{"formula": "rock-salt MgO(100)/cubic RbCaF₃(100) interface", "xc": "r2SCAN+rVV10", "work of interfacial separation [J/m2]": 0.517, "shortest film–substrate distance [Å]": 2.14, "interfacial dipole [eV]": 1.25}
{"formula": "cubic TaC(100)/cubic ZnSe(110)", "xc": "r2SCAN+rVV10 with HSE06 band edges", "remark": "this method failed a lab check: a barrier's change between two metals on one substrate", "n-type Schottky barrier [eV]": 0.826, "p-type Schottky barrier [eV]": 1.52}